## LiSrO (P4/nmm, no. 129), (110) surface plane
PBEsol results
work function: 2.1 eV

## ScZr6NbN8 (Fm-3m, no. 225)
PBEsol results
bulk modulus K: 272 GPa

## Cu4In2Sn (Cmcm, no. 63), (310) surface plane
r2SCAN results
work function: 4.3 eV

## ZnTeO3 (Pbca, no. 61), temperature: 300
r²SCAN+rVV10 results
lattice contribution to the c-axis thermal conductivity at 300 K from Boltzmann transport theory at the r2SCAN level: 2.08 W/mK

## Cs2Te2S (P21, no. 4), (100) surface plane
r²SCAN+rVV10 results
specific surface energy: 0.3 J/m²

## NaCa2Ga2N2F (Cmcm)
r2SCAN results
formation energy from the elements: -1.2 eV per atom

## Na2AuP (Cmcm, no. 63)
HSE06 results
volume: 22 Å3/atom

## InAlO3 (P63/mmc, no. 194), (10-12) surface plane
r²SCAN+rVV10 results
specific surface energy: 1.7 J/m²